Simulation summary

When monoclinic platinum vanadium sulfide Pt2VS6 (space group C2/m) (on the lattice of Pt2TaS6) is calculated with rVV10, the magnetic moment is 0.11 μB per atom. We ran DFT-PBEsol on rhombohedral molybdenum thallium fluoride MoTlF6 (space group R-3) and found that its magnetic moment is 0.12 μB per atom. When monoclinic OsHBr2Cl4 (space group C2/m) (-3% biaxial strain in the (100) plane) is calculated with rev-vdW-DF2, the magnetic moment is 0.38 μB per atom. When orthorhombic barium cobalt silver nitride Ba2CoAgN2 (space group Pmmm) is calculated with DFT-HSE06, the magnetic moment is 0.00 μB per atom. We ran DFT-HSE06 on tetragonal intermetallic LaMnAl6 (space group P4/mmm) (spins alternating (110) planes) and found that its magnetic moment is 0.00 μB per atom. We ran AM05 on tetragonal chromium copper zinc nitride CrCu2ZnN (space group P4/mmm) and found that its magnetic moment is 0.25 μB per atom. When HfMoSn2Se8 (space group C2/m) (-0.75% biaxial strain in the (010) plane) is calculated with rev-vdW-DF2, the magnetic moment is 0.04 μB per atom. We ran DFT-r2SCAN on cubic intermetallic CeAgCd2 (space group Fm-3m) and found that its magnetic moment is 0.28 μB per atom. When cubic intermetallic Hf2CrMn (space group Fm-3m) (-2% uniaxial strain along [111]) is calculated with DFT-r2SCAN, the magnetic moment is 0.70 μB per atom. When tetragonal intermetallic Al2CoCu2 (space group I4/mmm) is calculated with DFT-r2SCAN, the magnetic moment is 0.12 μB per atom. We ran DFT-PBEsol on tetragonal europium strontium titanium oxide EuSrTi2O6 (space group I-42m) (+1.5% biaxial strain in the (001) plane) and found that its magnetic moment is 0.68 μB per atom. We ran BEEF-vdW on Sr4CuO5 (space group I4/m) and found that its magnetic moment is 0.10 μB per atom. When MgVN2 (space group P63/mmc) (on the lattice of MgMoN2) is calculated with MS2, the magnetic moment is 0.24 μB per atom. When cubic manganese silicide Mn3Si (space group Pm-3n) is calculated with MS-B86bl, the magnetic moment is 0.51 μB per atom. We ran DFT-r2SCAN on orthorhombic intermetallic Co4Pd3Ir (space group Immm) and found that its magnetic moment is 1.21 μB per atom. When FeRhPdMn (space group I-4m2) (at 6 GPa) is calculated with LDA (VWN), the magnetic moment is 0.00 μB per atom.